Q: What does transition-state theory on RPBE with PBEsol's prefactor give for an isolated Ag adatom at the A step of stepped Pd(111) (square microfacet) (remark: the same calculation in r2SCAN+rVV10 missed its lab check on barriers; the slab's magnetism may be an artefact; the prefactor is assumed, and may be tenfold off)?
A: The rate constant k(25 °C) per path for descent of the step by the exchange mechanism is 79 s⁻¹, the rate constant k(100 °C) per path for descent of the step by the exchange mechanism is 9100 s⁻¹, the rate constant k(250 °C) per path for descent of the step by the exchange mechanism is 2e+06 s⁻¹ and the rate constant k(400 °C) per path for descent of the step by the exchange mechanism is 4.1e+07 s⁻¹.

Q: What does transition-state theory on PBEsol with r2SCAN+rVV10's prefactor give for an isolated Ni adatom at the A step of stepped Au(111) (square microfacet) (remark: the same calculation in r2SCAN+rVV10 missed its lab check on barriers; the prefactor is assumed, and may be tenfold off)?
A: The rate constant k(25 °C) per path for descent of the step by the exchange mechanism is 8.5e+09 s⁻¹, the rate constant k(100 °C) per path for descent of the step by the exchange mechanism is 2.5e+10 s⁻¹ and the rate constant k(250 °C) per path for descent of the step by the exchange mechanism is 8.4e+10 s⁻¹.

Task: estimate the transition-state theory on RPBE with r2SCAN+rVV10's prefactor result for a single Pt adatom at a close-packed step of Al(100) (remark: the same calculation in r2SCAN+rVV10 missed its lab check on barriers; the prefactor is assumed, and may be tenfold off).
Answer: rate constant k(25 °C) per path for descent of the step by the exchange mechanism 530000 s⁻¹, rate constant k(100 °C) per path for descent of the step by the exchange mechanism 1.2e+07 s⁻¹, rate constant k(250 °C) per path for descent of the step by the exchange mechanism 4.4e+08 s⁻¹ and rate constant k(400 °C) per path for descent of the step by the exchange mechanism 3.2e+09 s⁻¹

Task: estimate the transition-state theory on RPBE with PBEsol's prefactor result for Pd/Nb(110), single adatom at a close-packed step (remark: the same calculation in r2SCAN+rVV10 missed its lab check on barriers; the slab's magnetism may be an artefact; the prefactor is assumed, and may be tenfold off).
Answer: rate constant k(25 °C) per path for descent of the step by the exchange mechanism 0.00077 s⁻¹, rate constant k(100 °C) per path for descent of the step by the exchange mechanism 0.91 s⁻¹, rate constant k(250 °C) per path for descent of the step by the exchange mechanism 2900 s⁻¹ and rate constant k(400 °C) per path for descent of the step by the exchange mechanism 250000 s⁻¹